DFT results

## AlInSb₂ (space group P4̄m2), +1.5% shear strain between [001] and [110]
PET-MAD-S 1.6 (machine-learned potential) results
remark: without LO-TO splitting
highest optical phonon frequency at Γ: 308 cm⁻¹